First-principles data

With LAK on r²SCAN geometries, we obtain for an O atom (bonded to 4 In; 3.36 Å from the defect) at interstitial H (charge -1; as H on metal; nearest metals Zn at 1.7 Å, In at 2.2 Å, In at 2.2 Å, Ga at 2.9 Å and In at 3.3 Å) in amorphous InGaZnO4 of low density (4.75 g/cm³) (remark: such values missed their lab check; a learned potential made the glass; usually not the lowest form at this charge; includes a lasting rearrangement of the glass) a C_Q(¹⁷O) of 3.47 MHz. With transition-state theory on ωB97M-V//r²SCAN+rVV10, we obtain for the reaction O-H* + HfI4 → O-HfI3* + HI at a full inhibitor layer of acetic acid (bound by AcOH + OH* → C2H3O2* + H2O; 3.4 per nm²) on amorphous SiO2 with 4.1×10¹⁴ OH/cm² (cell footprint 1.45 nm², gas pressure set to 10 Pa) (remark: not checked against measurements; a higher saddle may lie on the way; an unconfirmed saddle; one patch of a glass that a learned potential made; the slab has a lower form; with estimated vibrations) an Arrhenius activation energy E_a with the adsorbed state as initial state, T = 250 °C of 0.75 eV, a decadic logarithm of the rate coefficient in s⁻¹ for reaction out of the adsorbed state at 250 °C of 5.9, a log k_b (base 10, backward reaction, s⁻¹) at 250 °C of 7.6 and a log10 of the probability of reaction per gas-surface collision at 250 °C of 0.0. With rev-vdW-DF2//r²SCAN+rVV10, we obtain for the reaction H(surface) + HF(g) → F(surface) + H2(g) on Si(100)-(2×1), with one H on each dimer atom, after replacing 1.7 H per nm² by F (1.18 nm² cell) (remark: r2SCAN+rVV10 missed its lab check on metals) a ΔE_r averaged over coverage from 0 to this value of -0.98 eV and an incremental reaction energy, averaged from 0.8 per nm² up to this coverage of -0.98 eV.